Computed values

gallium antimonide in R-3m | HISS | theoretical bandgap energy 0.7 eV; vs measured: GaSb (zincblende, F-43m): band gap = 0.73 eV (300 K)